Simulation summary

Compound, Symmetry, Case, Functional, Theoretical bandgap [eV]
NbMnFe, #74, +2% uniaxial strain along [100], SOGGA, 0.00